At the DFT-LDA level, AlGa₂P₂As in I4/mmm shows a density of states N(E) averaged over approximately EF ± 0.2 eV of 0.493 states/eV per atom.